DFT results

At the HSE level, Ca-Hf co-doped wurtzite AlN with 16.7% Ca and 16.7% Hf on the cation sites (cell and ions relaxed to zero stress, single Al32Ca8Hf8N48 SQS cell) (remark: not checked against measurements) shows an a-axis lattice constant of 3.303 Å and a c of 5.144 Å.
At the GGA-PBEsol level, the perovskite phase of KNbO3 ((001) epilayer with -2% biaxial strain, sp. gr. P4mm, pseudocubic a ≤ b) (remark: not checked against measurements) shows an a-axis lattice constant of 3.925 Å, a lattice parameter b of 3.925 Å, a lattice constant c of 4.123 Å, a volume per f.u. of 63.50 Å3 and a mean bridging-anion bond angle between neighbouring octahedra of 172.1 deg.
At the DFT-LDA level, anatase TiO2:Ga (2 Ga replacing Ti, 1 O vacancy, 12-formula-unit cell) (lowest in energy of the arrangements tried, relaxed to σij = 0, C2/m space group, indexed on the ideal anatase cell with a ≤ b) (remark: not checked against measurements) shows an a-axis lattice constant of 3.656 Å, a lattice parameter b of 3.775 Å, a lattice constant c of 9.750 Å, a volume per f.u. of 33.62 Å3 and a largest deviation of α, β or γ from 90° of 1.5 deg.
At the r²SCAN level, Cd-doped wurtzite ZnO with Cd on 4.17% of cation sites (cell and ions relaxed to zero stress, single Zn46Cd2O48 SQS cell) (remark: not checked against measurements) shows an a-axis lattice constant of 3.251 Å and a c of 5.233 Å.